First-principles data

[DFT-r2SCAN] orthorhombic calcium titanium oxide: crystallographic density D_x = 4.05 g/cm3, E_coh per atom = 6.51 eV/atom; vs measured: density = 4.05 g/cm³ (perovskite, synthetic)
[the learned potential PET-MAD, at its own relaxed structure and not DFT's] LiMo3C2O2 in No. 194: MLIP equilibrium volume V_0 = 9.79 Å3/atom, MLFF formation energy at the MLFF-optimized geometry = -1.132 eV/atom, energy above hull after MLIP-only relaxation = -16 meV/atom
[r2SCAN+U] Na3Co5F16 in No. 2: calculated direct gap E_g^dir = 0.50 eV
[DFT-r2SCAN] VGa3 in No. 12: maximum magnetic moment on an individual atom = 1.37 μ_B, saturation magnetization = 0.00 T, absolute spin polarisation at the Fermi level = 0.0 %, FM stabilisation energy against the most favourable competing order = -316 meV per magnetic atom